At the RPBE level, In2Li3 [R-3m] shows a ρλ along the c-axis of 21.18 10⁻¹⁶ Ω m².